Simulation summary

At the HSE06 level, the Be-Al pair (Be(B)–Al(B)) in h-BN (P6_3/mmc, no. 194) (at the measured lattice, charge 0, spin 1/2, about C1 symmetry, nucleus: Al with 4 N at 1.75 to 2.03 Å, part of the defect, 1.79 Å from the atom with the most spin) (remark: the sign means little, as η is near 1) shows an aluminum-27 nuclear quadrupole coupling eQV_zz/h of -12.8 MHz and an asymmetry of the EFG tensor of 0.98. At the HSE06 level, Mg on Al's site next to Ti on Al's site in wurtzite AlN (P63mc) (charge -1, spin 1/2, about Cs symmetry, nucleus: Al with 4 N at 1.85 to 1.89 Å, 3.03 Å from the atom with the most spin, mean of 2 alike) shows an aluminum-27 nuclear quadrupole coupling eQV_zz/h of -3.45 MHz, an asymmetry of the EFG tensor of 0.78, a ∫(ρ↑ − ρ↓) dV over the atom's Voronoi cell of 0.004 electrons, a s-orbital spin population in the atom's PAW sphere of 0.002 electrons, a local p-channel spin population (PAW-sphere projection) of 0.001 electrons and an atomic d spin population ρ_d (PAW sphere) of 0.001 electrons. According to PBEsol on HSE06 geometries, an Ag dopant on an Al site (Ag(Al)) in sapphire (Al2O3) (charge 0, spin 1, about C3 symmetry, nucleus: Al with 6 O at 1.82 to 1.99 Å, 3.25 Å from the atom with the most spin, mean of 3 alike) (remark: the sign means little, as η is near 1) has an aluminum-27 nuclear quadrupole coupling eQV_zz/h of -2.97 MHz.